Calculated properties

amorphous indium zinc oxide with an atomic In:Zn ratio of 5:1, In atom (bonded to 6 O; 3.84 Å from the defect) at interstitial H (charge -1; as H on metal; nearest metals Zn at 1.7 Å, In at 2.2 Å, In at 2.4 Å, Zn at 3.1 Å and In at 3.1 Å) by HSE06 on r2SCAN geometries (remark: such values missed their lab check, which had only other elements; a learned potential made the glass; usually not the lowest form at this charge; includes a lasting rearrangement of the glass) -> ¹¹⁵In nuclear quadrupole coupling constant (C_Q) -294 MHz
α-cristobalite SiO2(101) with 4.9 Q³ silanols/nm², Ga atom (bonded to 3 C, and to O of the surface) of intact adsorbed Ga(tBu)3, coverage 0.61 per nm² by r2SCAN ΔSCF on r2SCAN+rVV10 geometries (remark: not checked against measurements) -> core-level Ga 2p3/2 binding-energy shift (relative to Ga bonded to 3 C in gaseous Ga(tBu)3) -1.05 eV, initial-state part of the Ga 2p3/2 shift (relative to Ga bonded to 3 C in gaseous Ga(tBu)3) -0.52 eV, final-state (screening) part of the Ga 2p3/2 shift (relative to Ga bonded to 3 C in gaseous Ga(tBu)3) -0.53 eV
reconstructed m-HfO2(001) (initially bare) with 0.9 per nm² of O→2 F substitutions, recoil ejection of HfF from the surface, kick along the outward normal to the group HfF as a whole with ligands that it shared with its neighbours, which has 5 Hf-O and 1 F-Hf bonds to the surface and whose Hf lies 1.20 Å below the highest atom, 1.06 nm² cell at 0 K, one trajectory after a recoil of 18.98 eV, the departing fragment being the kicked atoms with any ligands that hung on them, less any that have broken away by r2SCAN molecular dynamics -> height gained by the departing fragment at t = 13.65 fs 0.57 Å, height gained by the departing fragment at t = 24.95 fs 1.01 Å, height gained by the departing fragment at t = 39.68 fs 1.52 Å, height gained by the departing fragment at t = 55.91 fs 2.03 Å, height gained by the departing fragment at t = 73.56 fs 2.53 Å, height gained by the departing fragment at t = 95.94 fs 3.05 Å
layered hexagonal (held flat) GaN with Li on 12.5% of the cation sites and Ti on 25% of the cation sites, stress-free, one quasi-random Ga30Ti12Li6N48 cell by r2SCAN+rVV10 -> effective CN of Ga 4.0, mean bond length of gallium atoms 1.968 Å, effective CN of Li 4.4, mean bond length of lithium atoms 2.099 Å, effective CN of Ti 4.3, mean bond length of titanium atoms 1.971 Å
the reaction CF3CO* → CCF3* + O* on Rh(100) by rev-vdW-DF2 (remark: not checked against measurements) -> ΔrE for separately adsorbed species -0.23 eV
isolated slab with 12 metal-atom layers built from bulk ferroelectric Pca21 ZrO2 in the (001) orientation, polar axis c, 1×2 cell, with 1 × (O²⁻ added on the positive face and O²⁻ taken off on the negative face) per 53 Å² cell by PBEsol on r2SCAN+rVV10 geometries (remark: not checked against measurements) -> vacuum level of the positively polarized surface relative to the negatively polarized surface -0.20 eV
In-Ga-Zn oxide (amorphous, 10:1:1 metal atomic ratio), In atom (neighbours O at 2.11, 2.17, 2.21 and 2.43 Å; H at 1.74 Å; nearest metal Ga at 3.09 Å; 1.74 Å from the defect) at an O vacancy with one H 2.5 Å away (charge -1; as H on metal; the missing O was bonded to 3 In and 1 Ga; the metals nearest to the vacant site are Ga at 1.6 Å, In at 2.1 Å, In at 2.2 Å, In at 2.4 Å and In at 3.6 Å) by HSE06 on r2SCAN geometries (remark: such values missed their lab check, which had only other elements; a learned potential made the glass; the structure isn't a minimum in HSE06; metals trap two of the electrons, and in HSE06 such forms are almost never as stable as charge +1) -> ¹¹⁵In nuclear quadrupole coupling constant (C_Q) -403 MHz, η (EFG) 0.84
the reaction Ti(N(CH3)2)2Cl2* → Ti(CH3NCH2)(N(CH3)2)Cl2* + H* on Al-terminated Al3Ti(110) precovered with 17.1 H per nm², 1.4 nm² cell by RPBE//rev-vdW-DF2 (remark: the barrier may be far too high, as the path may not begin at the reactant's lowest pose; the layer rearranges into a higher form than its reference, and a lower one may exist; the search may have missed a lower arrangement of the layer; the barrier may be too low, as DFT didn't follow the whole path) -> transition-state level on the energy profile, with the gas-phase reactant as zero 1.88 eV, coverage-induced shift of the transition-state energy from its clean-surface value, both relative to the gas phase 0.34 eV
diamond-cubic germanium (Fd-3m), substitutional vanadium, at the measured lattice, charge -1, spin 1, about Td symmetry, nucleus: V with 4 Ge at 2.46 to 2.47 Å, part of the defect and with the most spin by r2SCAN on HSE06 geometries -> local spin population from Voronoi analysis 2.197 electrons
tantalum disilicide (P6222), dissolved Re, rich limits set by the pure elements or spontaneous vacancies, ignoring other compounds by PBEsol on r2SCAN geometries (remark: the same calculation in r2SCAN missed its lab check; this route is in doubt) -> activation energy for Ta-vacancy-mediated diffusion at equilibrium under Ta-rich conditions, referenced to the most stable site 8.78 eV, Si-rich equilibrium activation enthalpy of diffusion via V_Ta, with its most stable site as the zero of energy 7.04 eV
bare GaN(10-10) surface, ordered monolayer of the carboxylic acid C11H5F17O2 (R-COOH → RCOO* + H*, R = 1H,1H,2H,2H-perfluorodecyl, H* on a surface anion), 2.43 molecules per nm², 2 per cell by rev-vdW-DF2 (remark: this kind of calculation missed its lab check; such changes were mostly too negative) -> surface-dipole contribution to the work function change on coating (vacuum-level step, no band bending) -0.07 eV
a rearranged form of bare C54-TiSi2(001), after adsorbing 11.5 Br per nm², 1.57 nm² cell by r2SCAN+rVV10 (remark: a rebuilt layer, which a real surface needn't reach; from a provisional projection) -> ICOHP_avg,before of retained Ti–Si back bonds for surface Ti that ends up bonded to 1 added Br -1.76 eV, post-modification mean ICOHP of surviving back bonds to Si at surface Ti bonded to 1 added Br -1.63 eV
β-gallium(III) oxide (C2/m), In-for-Ga substitution next to a S-for-O substitution (InGa–SO), charge +1, spin 1/2, on the O site with 3 Ga at a mean 1.91 Å and the Ga site with 6 O at a mean 2.00 Å, about C1 symmetry, nucleus: Ga with 5 O at 1.93 to 2.08 Å and 1 S at 2.34 Å, 2.34 Å from the atom with the most spin by DD-PBE0 on HSE06 geometries (remark: this charge is never the stable one) -> e²qQ/h for ⁶⁹Ga -8.14 MHz, local spin population from Voronoi analysis 0.000 electrons
substitutional Pt on the Si site near the Si(001) surface covered with SiO2, 3.6 Å into the Si from interface 1 by r2SCAN (remark: one site in one model; shallow levels aren't counted) -> energetically favored charge state with EF at the VBM of silicon 0.00 e, stable charge q with the Fermi energy at the bottom of the Si conduction band -1 e
amorphous indium zinc oxide with an atomic In:Zn ratio of 1:3, O atom (bonded to 1 In and 3 Zn; 3.51 Å from the defect) at an O vacancy with one H 2.4 Å away (charge -1; as H on metal; the missing O was bonded to 1 In and 3 Zn; the metals nearest to the vacant site are In at 1.7 Å, Zn at 1.8 Å, Zn at 2.0 Å, Zn at 2.3 Å and In at 3.3 Å) by r2SCAN (remark: such values missed their lab check; a learned potential made the glass; it may ionize in a larger cell; metals trap two of the electrons, and in HSE06 such forms are almost never as stable as charge +1) -> oxygen-17 quadrupolar coupling C_Q 2.29 MHz, η (EFG) 0.50
the aqueous cleavage of the Si-N bond of SiF3-NHSiH3 (a cluster model of silicon nitride) by OH⁻, 1 further explicit water, etchant at 1 mol/L, associative path by ωB97M-V/SMD//B3LYP-D4 (remark: this method missed its lab check; with so few waters the separated reactants lie too high, so the etchant seems too reactive) -> E_elec(RC) rel. to isolated reactants -69.3 kJ/mol, electronic energy of TS1 (Si–O bond formation and 2 H transfers) relative to the separated reactants -32.4 kJ/mol, electronic energy of the intermediate (IM, adduct) relative to the separated-reactant asymptote -163.5 kJ/mol, electronic energy change from the separated reactants to the second transition state, in which the Si–N bond is cleaved and 2 H transfers take place -86.8 kJ/mol, E_elec(PC) rel. to isolated reactants -185.0 kJ/mol
transition state for the gas-phase ligand-exchange reaction HfI4 + SiH(CH3)3 → HfHI3 + SiI(CH3)3, singlet path by ωB97X-D3(BJ) -> length of the Hf-I bond being cleaved 2.83 Å, Mayer bond order of the breaking Hf–I bond 0.67, length of the Si-H bond being cleaved 1.82 Å, Mayer bond order of the breaking Si–H bond 0.28, length of the forming Hf–H bond 1.86 Å, Mayer bond order (MBO) of the Hf–H bond being formed 0.60
rock salt magnesia, B-for-Mg substitution next to a Sc-for-Mg substitution (BMg–ScMg), charge +1, Cs symmetry, local vibrational mode: the 3rd highest of 3 by r2SCAN -> fraction of the mode's kinetic energy localized on the defect's B atom 0.56, normalized kinetic energy distribution (KED) weight in the mode for a neighboring O atom 1.55 Å away from the defect's B 0.10, kinetic energy distribution (KED) fraction for the more strongly contributing of 2 O atoms located 1.54 Å from the defect B 0.05, fractional contribution to the mode's kinetic energy from the smaller contributor of 2 oxygen atoms 1.54 Å from the defect's boron 0.04, squared amplitude of the normalized mass-weighted eigenvector on a Mg atom 2.54 Å from the defect B 0.02, squared amplitude of the normalized mass-weighted eigenvector on a Mg atom 2.53 Å from the defect B 0.02
the transition state of the gas-phase protolysis Al(CH3)2Cl + HBr → Al(CH3)BrCl + CH4, singlet path by ωB97X-D3(BJ) -> imaginary-mode wavenumber (magnitude) 666 cm^-1, Hirshfeld partial charge summed over the first reactant's atoms -0.08 e
a single Ti adatom on monolayer WSe2 under 3% of biaxial tension by r2SCAN+rVV10 (remark: this method missed its lab check on barriers) -> Ed (hopping, easiest direction) 0.410 eV
Zn4SeS3 (P-43m), Fe-for-Zn substitution (FeZn), an ordered alloy by HSE06 (remark: this method missed its lab check on levels) -> 300 K emission peak width (FWHM) for capture of a CBM electron by the +1 charge state 0.33 eV
amorphous gallium zinc oxide with an atomic Ga:Zn ratio of 5:1, O atom (neighbours Ga at 1.83 Å (which has 4 O), Ga at 1.87 Å (5 O), Ga at 1.88 Å (4 O)), defect-free, quenched sample 4, 1 eV broadening, energy scale calibrated to ZnO's measured peak by LAK with a full core hole on r2SCAN geometries (remark: not checked against measurements; a learned potential made the glass) -> O K-edge absorption cross section at the 1st of 2 peaks 1.62 Mb, O K-edge absorption cross section at the 2nd of 2 peaks 0.83 Mb
amorphous In-Ga oxide (In:Ga = 2:1), O atom (bonded to 2 In and 1 Ga; 4.00 Å from the defect) at interstitial H (charge -1; as H on metal; nearest metals In at 1.8 Å, In at 2.0 Å, Ga at 2.7 Å, In at 3.5 Å and In at 3.6 Å) by LAK on r2SCAN geometries (remark: such values missed their lab check; a learned potential made the glass; usually not the lowest form at this charge; includes a lasting rearrangement of the glass) -> oxygen-17 quadrupolar coupling C_Q 5.13 MHz
Nb_6/β-Mo2N(001) (bare surface), unreacted with the surface by RPBE (remark: the same calculation in r2SCAN+rVV10 missed its lab check; rests on an intact structure that is metastable against reacting with the surface) -> energy change on going from the flat-lying to the heaped or upright form 0.32 eV
ferroelectric Pca2_1 Hf0.5Zr0.5O2(111) film sandwiched between Ru(0001) electrodes under short-circuit conditions, 6 cation planes thick, ordered alloy, hcp Ru strained to fit the film, abrupt single-domain model, polarization counted from cubic fluorite, with Sn in place of all the outermost cations at its top interface by r2SCAN+rVV10 (remark: not checked against measurements) -> ΔΦBn (mean of top and bottom interfaces, up minus down polarization) -0.32 eV, Eup − E_down per unit area -0.37 J m-2, top-contact voltage for zero energy difference between opposite polarizations, to linear order 0.61 V
ferroelectric o-phase (Pca21) Hf0.5Zr0.5O2 (001) layer between two grounded Ti-terminated TiN (111) contacts, 8 cation planes thick, ordered alloy, rock-salt TiN strained to fit the film, abrupt single-domain model, polarization counted from cubic fluorite, polarized from bottom to top, with one added O atom in the bottom electrode, one per 79 Å², neutral cell, planes counted from the interface that the polarization points away from by r2SCAN+rVV10 (remark: not checked against measurements; an electrode reconstructed; the defect may be spread over several sites; the film became distorted at an interface) -> change in band position relative to the Fermi level in cation plane 1 on introducing the defect 0.00 eV, change in band position relative to the Fermi level in cation plane 2 on introducing the defect 0.07 eV, change in band position relative to the Fermi level in cation plane 3 on introducing the defect 0.05 eV, change in band position relative to the Fermi level in cation plane 4 on introducing the defect 0.04 eV, change in band position relative to the Fermi level in cation plane 5 on introducing the defect 0.02 eV, change in band position relative to the Fermi level in cation plane 6 on introducing the defect 0.01 eV
cubic calcium fluoride, Ag_i diffusion, path: the lowest for long-range travel, charge 0 by HSE06 (remark: the supercell may bias an open shell's anisotropy; not checked against measurements) -> minimum eigenvalue of ΔPij = Pij(saddle) − ⟨Pij(ground state)⟩, averaged over orientations, P being the elastic dipole tensor (positive for expansion) -3.2 eV, second-largest eigenvalue of the migration dipole tensor P_sad − ⟨Pgs⟩, ground state averaged over its orientations, positive sign for dilation -0.3 eV, largest eigenvalue of ΔPij = Pij(saddle) − ⟨Pij(ground state)⟩ averaged over orientations (positive for lattice expansion) 5.2 eV
gas-phase ligand exchange between TiH3Cl and AlH3 to form TiH4 and AlH2Cl by CCSD(T)//ωB97X-D3(BJ) (remark: not checked against measurements) -> enthalpy change from reactants to products at 298 K 58.5 kJ/mol
O on C's site near the interface of SiO2 on the polar faces of 4H-SiC, 6.2 Å into the 4H-SiC from interface 2, the C face, (000-1), of 4H-SiC against SiO2, at a site bonded to 4 Si by HISS (remark: one site in one model; the same calculation in HSE06 missed its lab check) -> +2/+1 trap level above the valence band edge of 4H-SiC 2.39 eV, +1/0 trap level above the valence band edge of 4H-SiC 2.78 eV
isolated neutral Lu–Lu atom pair, lowest electronic state found, head-on collision, by centre-of-mass energy by scalar-relativistic LDA (remark: not checked against measurements) -> distance of closest approach at 1000 eV 0.744 Å, distance of closest approach at 3000 eV 0.566 Å
near-interface V_Ga at HfO2/GaN(0001), 4.2 Å into the GaN from interface 2, the N face, (000-1), of GaN against HfO2, at a site bonded to 4 N by HISS (remark: one site in one model; a metastable level in HSE06; the defect moves or rebonds away from this site; includes a wider rearrangement of the stack; the same calculation in HSE06 missed its lab check) -> (+3/+2) charge transition level above the VBM of GaN 1.98 eV, (+3/0) charge transition level above the VBM of GaN 1.67 eV
4H-silicon carbide, Cl-for-C substitution next to a vanadium-for-Si substitution, 4H polytype, charge +2, spin 1, on the quasi-cubic site of C and the quasi-cubic site of Si, about C3v symmetry, nucleus: V with 4 C at 1.98 to 2.41 Å and 1 Cl at 2.35 Å, part of the defect and with the most spin by HSE06 (remark: transition-metal guests' couplings missed their lab check; the orbital term is left out, and may be large) -> isotropic part of the ⁵¹V A tensor -103 MHz, ⁵¹V anisotropic hyperfine coupling constant b (A∥ = A_iso + 2b) 41.2 MHz